DFT results

At the GGA-PBEsol level, Ga2Al2N2AsP [P2] (remark: doubtful: it includes the strain energy of another functional's geometry) shows a formation energy referenced to the P2221 phases of GaAlNAs and GaAlNP of 4.960 meV/atom.